First-principles data

h-BN, complex of a magnesium-on-boron substitution and a boron-on-nitrogen antisite defect, at the measured lattice, charge -1, atom: B with 3 B at 1.62 to 1.87 Å, part of the defect; HSE06 ΔSCF on r2SCAN geometries (remark: such values missed their lab check, which had only other elements); ΔBE(B 1s) vs. defect-free bulk -3.51 eV